Simulation summary

crystal  space group  functional  volume [A^3/atom]
LuY3Bi8Ta4O28  P2/m, monoclinic  r²SCANh  14.4